Simulation summary

compound, space group, functional, volume [Å³/atom]
Zr3Ag2Al7, "R-3m, rhombohedral", r2SCAN meta-GGA, 17.4
Sc3PtO, "Cmcm, orthorhombic", r2SCAN meta-GGA, 16.5